We ran r2SCAN on a Liᵢ⁰ center in pyrite-type N₂Pd (Pa-3, No. 205) (supercell size: 48 atoms, chemical potential limit: Pd-rich) and found that its defect formation enthalpy ΔHf is 0.00 eV.
When a Vac_Cr⁰ center (site 1 of 2) in chromium titanium zirconium nitride Cr₂TiZr₂N₅ (R3m, No. 160) (40-atom supercell, referenced to the pure elements) is calculated with MACE-MPA-0 (machine-learned potential) (remark: not the ground state), the defect formation enthalpy ΔHf is 0.70 eV.
When a neutral Sn interstitial in Au3Ag7Sn (P3m1) (33-atom cell, from the pure elements) is calculated with r²SCAN+SOC (remark: doubtful: it includes the strain energy of another functional's geometry), the defect formation enthalpy ΔHf is -0.49 eV.
When a Vac_In⁰ center (site 2 of 6) in ordered In₀.₇₅Al₀.₂₅As (Cm, No. 8) (48-atom supercell, referenced to the pure elements) is calculated with PBEsol (remark: doubtful: it relaxed to a cell whose proportions differ from the given one's by over 8%), the defect formation enthalpy ΔHf is 3.19 eV.
We ran r²SCAN+D3(BJ)-ATM+SOC on a neutral Sn interstitial in Ag6InSn (P-6m2) (24-atom cell, from the pure elements) (remark: doubtful) and found that its defect formation enthalpy ΔHf is 3.08 eV.
We ran PET-OMat-S (machine-learned potential) on a Zr_Ti⁰ center (site 1 of 3) in zirconium titanium niobium nitride Zr₂Ti₃NbN₆ (Pm, No. 6) (24-atom supercell, referenced to the pure elements) and found that its defect formation enthalpy ΔHf is 0.00 eV.
We ran PBEsol+D3 on a neutral Zn vacancy in Hg3ZnS4 (P-43m) (32-atom cell, from the pure elements) (remark: doubtful: it includes the strain energy of another functional's geometry) and found that its defect formation enthalpy ΔHf is 3.69 eV.
When a Hfᵢ⁰ center in strontium hafnium oxide SrHfO₃ (R-3, No. 148) (30-atom supercell, referenced to the pure elements) is calculated with WC (remark: doubtful: it includes the strain energy of another functional's geometry), the defect formation enthalpy ΔHf is 3.50 eV.
When a Sn_Pb⁰ center (site 4 of 4) in ordered Pb₄SnS₂.₅Se₂.₅ (P-1, No. 2) (40-atom supercell, referenced to the pure elements) is calculated with r2SCAN (remark: doubtful: the cells may differ in a second way, such as a distortion that only some of them made, so their differences needn't come from the stated change), the defect formation enthalpy ΔHf is 0.53 eV.
We ran PBEsol on a Te_Cd⁰ center in CdSTe₂Zn₂ (C222, No. 21) (24-atom supercell, referenced to the pure elements) and found that its defect formation enthalpy ΔHf is 1.86 eV.
When a Vac_Ti⁰ center (site 2 of 3) in titanium molybdenum carbide Ti₇MoC₄ (R3m, No. 160) (24-atom supercell, referenced to the pure elements) is calculated with r²SCAN-L (remark: doubtful: it includes the strain energy of another functional's geometry), the defect formation enthalpy ΔHf is 4.11 eV.
We ran PBEsol on an Oᵢ⁰ center in Ba₂MgO₆Sb (Fm-3m, No. 225) (30-atom supercell, referenced to the pure elements) and found that its defect formation enthalpy ΔHf is 1.33 eV.
We ran r²SCAN+D3(BJ) on a neutral Sb vacancy in Ga4PAsSb2 (Pmm2) (32-atom cell, from the pure elements) and found that its defect formation enthalpy ΔHf is 2.45 eV.
We ran r2SCAN on an Al_Sb⁰ center (site 2 of 4) in AlAsIn₂Sb₂ (P3m1, No. 156) (36-atom supercell, referenced to the pure elements) and found that its defect formation enthalpy ΔHf is 1.71 eV.
We ran r2SCAN on a Rh_Co⁰ center (next to 8 Co and 4 Pt) in Rh-Co-Pt compound RhCo₅Pt₂ (I4/mmm, No. 139) (32-atom supercell, referenced to the pure elements) and found that its defect formation enthalpy ΔHf is 0.06 eV.
We ran r2SCAN on a Vac_Co⁰ center in Co-Pt-Cu compound CoPt₃Cu₂ (Pmm2, No. 25) (36-atom supercell, referenced to the pure elements) and found that its defect formation enthalpy ΔHf is 0.94 eV.
When a neutral Co vacancy (next to 7 Co and 5 Cu) in Co5Cu3 (Fmm2) (32-atom cell, Co-rich) is calculated with PBEsol, the defect formation enthalpy ΔHf is 1.61 eV.
We ran mBEEF on a neutral P vacancy (site 1 of 3) in Ga4P3As (P2221) (32-atom cell, from the pure elements) (remark: doubtful: it includes the strain energy of another functional's geometry) and found that its defect formation enthalpy ΔHf is 3.74 eV.
When a Vac_Sr⁰ center in PRu₂SiSr (I4mm, No. 107) (25-atom supercell, referenced to the pure elements) is calculated with PBEsol, the defect formation enthalpy ΔHf is 3.83 eV.
When a neutral Cd-on-Te antisite (site 3 of 6) in Cd4SeTe3 (Pm) (32-atom cell, from the pure elements) is calculated with PBEsol, the defect formation enthalpy ΔHf is 2.71 eV.
We ran r2SCAN on a neutral Se vacancy in a sheet of Bi2S2Se (35-atom cell, from the pure elements) and found that its defect formation enthalpy ΔHf is 2.21 eV.
We ran PET-OMat-S (machine-learned potential) on a Ge_Sn⁰ center in ordered Sn₀.₁₂₅Ge₀.₈₇₅ (C2/m, No. 12) (supercell size: 32 atoms, chemical potential limit: Ge-rich) and found that its defect formation enthalpy ΔHf is 0.07 eV.
When a Pd_Mg⁰ center in Mg-Hf-Pd compound MgHfPd₂ (P6₃/mmc, No. 194) (32-atom supercell, referenced to the pure elements) is calculated with optB86b-vdW (remark: doubtful: it includes the strain energy of another functional's geometry), the defect formation enthalpy ΔHf is 0.14 eV.
We ran PET-OMAD-S (machine-learned potential) on a S_Se⁰ center (next to 3 W) in S₂Se₂TaW (P3m1, No. 156) (24-atom supercell, referenced to the pure elements) (remark: doubtful: it includes the strain energy of another functional's geometry) and found that its defect formation enthalpy ΔHf is -0.38 eV.
We ran HSE06 on a neutral Ga vacancy in PtAuGa2 (P-3m1) (36-atom cell, from the pure elements) (remark: doubtful: it includes the strain energy of another functional's geometry) and found that its defect formation enthalpy ΔHf is 1.48 eV.
When a neutral Sn vacancy (site 4 of 6) in Sn6GeSi5 (P3m1) (36-atom cell, from the pure elements) is calculated with r2SCAN (remark: doubtful), the defect formation enthalpy ΔHf is 0.71 eV.
When a neutral Ti-on-Mo antisite in Ti4NbMo3C4 (R3m) (24-atom cell, from the pure elements) is calculated with r²SCAN+D3(BJ)-ATM, the defect formation enthalpy ΔHf is -1.11 eV.
We ran r2SCAN on a neutral Cu vacancy (next to 10 Au and 2 Cu) in Au5Cu3 (Cmmm) (32-atom cell, Au-rich) and found that its defect formation enthalpy ΔHf is 0.30 eV.
When a Vac_Te⁰ center in CS₃Te₃Y₈ (R-3m, No. 166) (30-atom supercell, referenced to the pure elements) is calculated with r²SCAN+SOC (remark: doubtful: it includes the strain energy of another functional's geometry), the defect formation enthalpy ΔHf is 3.71 eV.
We ran LDA on a neutral Ge-on-Sn antisite in SnGe5 (Pmm2) (24-atom cell, Sn-rich) and found that its defect formation enthalpy ΔHf is -0.18 eV.
When a Vac_Pt⁰ center in Sc-Ru-Pt compound Sc₃RuPt₂ (P4/mmm, No. 123) (24-atom supercell, referenced to the pure elements) is calculated with HSE06 (remark: doubtful: it includes the strain energy of another functional's geometry), the defect formation enthalpy ΔHf is 3.09 eV.
We ran r2SCAN on a Vac_Pd⁰ center in Ru-Pt-Pd compound RuPt₄Pd (P4/mmm, No. 123) (54-atom supercell, referenced to the pure elements) and found that its defect formation enthalpy ΔHf is 1.06 eV.